Compound & Space group & Method & Result \\
\hline
CsTl2PBr6 & R3m & r²SCAN+rVV10 & number of electrons in occupied 5p states per Cs atom 6.0; cesium 5p band centre (filled states only, valence band top at zero) -7.51 eV; number of electrons in occupied 6s states per Tl atom 1.9; thallium 6s band centre (filled states only, valence band top at zero) -4.01 eV; number of electrons in occupied 6p states per Tl atom 0.9; number of electrons in occupied 3p states per P atom 2.5 \\
hexagonal ruthenium niobium sulfide RuNb$_{3}$S$_{6}$ & P6$_{3}$22 & r²SCAN & number of electrons in occupied 4d states per Ru atom 7.0; mean energy of the filled ruthenium 4d states measured from the Fermi level -2.99 eV; number of electrons in occupied 4d states per Nb atom 4.2; number of electrons in occupied 3p states per S atom 4.4; mean energy of the filled sulfur 3p states measured from the Fermi level -4.60 eV \\
hexagonal SnNb$_{4}$C$_{2}$P & P$\bar{6}$m2 & r²SCAN & number of electrons in occupied 2p states per C atom 3.2; mean energy of the filled carbon 2p states measured from the Fermi level -4.70 eV; number of electrons in occupied 3p states per P atom 3.6; mean energy of the filled phosphorus 3p states measured from the Fermi level -4.19 eV \\
monoclinic intermetallic Ba$_{3}$Zn$_{2}$Ga & C2/c & r²SCAN & number of electrons in occupied 5p states per Ba atom 6.0; mean energy of the filled barium 5p states measured from the Fermi level -14.33 eV; number of electrons in occupied 3d states per Zn atom 10; mean energy of the filled zinc 3d states measured from the Fermi level -7.24 eV; number of electrons in occupied 4s states per Ga atom 1.7; mean energy of the filled gallium 4s states measured from the Fermi level -5.87 eV \\
tetragonal intermetallic LaIrAuSn$_{2}$ & P4/nmm & r²SCAN & number of electrons in occupied 5d states per La atom 2.1; mean energy of the filled lanthanum 5d states measured from the Fermi level -2.32 eV; number of electrons in occupied 4f states per La atom 0.2; mean energy of the filled lanthanum 4f states measured from the Fermi level -1.64 eV; number of electrons in occupied 5d states per Ir atom 8.2; mean energy of the filled iridium 5d states measured from the Fermi level -2.52 eV \\
orthorhombic indium telluride InTe$_{2}$ & Cmcm & r²SCAN+rVV10 & number of electrons in occupied 5s states per In atom 1.2; mean energy of the filled indium 5s states measured from the Fermi level -5.72 eV; number of electrons in occupied 5p states per In atom 1.8; number of electrons in occupied 5s states per Te atom 1.8; mean energy of the filled tellurium 5s states measured from the Fermi level -11.00 eV; number of electrons in occupied 5p states per Te atom 4.2 \\
CuGe2P3 & Imm2 & r²SCAN & number of electrons in occupied 3d states per Cu atom 9.7; mean energy of the filled copper 3d states measured from the Fermi level -3.64 eV; number of electrons in occupied 4s states per Ge atom 1.3; mean energy of the filled germanium 4s states measured from the Fermi level -10.76 eV; number of electrons in occupied 4p states per Ge atom 2.4; number of electrons in occupied 3p states per P atom 3.7 \\
YMn9Si4 & I4/mcm & r²SCAN & number of electrons in occupied 4d states per Y atom 2.1; mean energy of the filled yttrium 4d states measured from the Fermi level -2.48 eV; number of electrons in occupied 3d states per Mn atom 5.8; mean energy of the filled manganese 3d states measured from the Fermi level -2.66 eV; number of electrons in occupied 3p states per Si atom 3.3; mean energy of the filled silicon 3p states measured from the Fermi level -3.92 eV \\